A substitutional Ba impurity at the Sr site (Ba$_{Sr}$) in tetragonal perovskite SrHfO$_{3}$ (substituted fraction x = 1/8) was studied in RPBE (remark: doubtful: it includes the strain energy of another functional's geometry), where its energy of substitution equals 0.13 eV.
Within PBE+D3(BJ), monoclinic ordered W$_{0.5}$Mo$_{0.5}$S$_{1.5}$Se$_{0.5}$ (Cm) is found to have a cell parameter a of 12.37 angstrom, a unit-cell parameter b of 3.188 angstrom, a unit cell dimension c of 5.514 angstrom, a ρ of 7.029 g cm⁻³, an average nearest-neighbour interatomic distance of 2.421 angstrom and a conventional unit cell angle β of 98.56 °.
monoclinic Sc$_{3}$In$_{2}$AlN$_{6}$ (C2/m) was studied in PBE (remark: doubtful), where its hole effective mass (harmonic mean over directions) equals 0.664 mₑ.
Within PBE+D3(BJ), Fe substituting for V in MoVS4 (P-6m2) (1 in 4) is found to have a D(E) averaged from about 0.4 eV below to about 0.4 eV above E$_{F}$ of 0.157 states/eV per atom, a spin polarization near the Fermi level of -4.20 %, a total magnetic moment per cell of 0.339 Bohr magnetons and a largest atomic spin magnetic moment of 0.132 Bohr magnetons.